When unstrained TiSe2 (1T, P-3m1) is measured, a = 3.536, c = 6.021 Å (powder X-ray diffraction). When unstrained TiSe2 (hexagonal, P-3m1) is measured, the density is 5.26 g/cm³.
Q: What does PBE+D3(BJ) give for 1T-TiSe2 [P-3m1, no. 164] ((0001) in-plane biaxial strain of -0.8%)?
A: The lattice constant a is 3.454 Å, the cell length c is 5.882 Å, the calculated density is 5.625 g/cc, the average nearest-neighbor distance ⟨dNN⟩ is 2.536 Å, the shortest Se–neighbor distance in the first coordination shell is 2.536 Å and the longest Se–neighbour distance in the first coordination sphere is 2.536 Å.

Q: What does GGA-PBE give for MoAl [R-3m, no. 166] (lattice fixed to that of TiAl)?
A: The electronic DOS in a window of about ±0.2 eV centered on the Fermi energy is 0.690 states/eV per atom and the average Fermi velocity is 5.451 10⁵ m/s.

Q: What does rev-vdW-DF2 give for Mo4Se5S3 [Cm, no. 8] (+1% [010] uniaxial strain)?
A: The directionally averaged hole effective mass (harmonic mean) is 0.892 m_0, the strain energy is 0.977 meV atom⁻¹ and the uniaxial tensile stress (negative in compression) is 1.688 GPa.

Q: What does rev-vdW-DF2 give for GeBi2Ga2Te7 [P3m1] (at 1.5 GPa)?
A: The volume per atom is 28.9 Å^3/atom.

Task: estimate the DFT-LDA result for TlGaPAs [Pmm2, no. 25] (remark: without LO-TO splitting).
Answer: ω_max(Γ) 320 1/cm

Q: What does GGA-PBEsol give for GeSiO4 [Cc, no. 9] ((001) in-plane biaxial strain of -0.8%)?
A: The average electron effective mass is 0.56 m_0.

Task: estimate the MACE-MPA-0+D3(BJ) (machine-learned potential) result for InGa2AlS6 [Cm].
Answer: frequency of the lowest Γ-point optical mode (negative values denote imaginary frequencies) 61.75 1/cm

Q: What does GGA-PBE give for AgAu2 [Cmcm, no. 63]?
A: The volume per atom is 17.9 Å^3/atom.